Simulation summary

compound	case	theory	Ce–N distance to the 3 nearest N neighbors [Å]	longitudinal force constant Φ<sub>L</sub>(Ce–N) for the 3 N atoms nearest to Ce [eV/Å²]	d(Ce–N) for the 4th nearest N atom [Å]	spring constant along the line from cerium to the 4th closest nitrogen atom [eV/Å²]
AlN	Ce dopant on an Al site, charge +1	PBEsol	2.14	10.6	2.22	7.7